At the ωB97M-V without VV10//ωB97X-D3(BJ) level, gaseous Ge(SH)3 (name: tris(sulfanyl)germanium) shows a dipole moment of 1.68 D.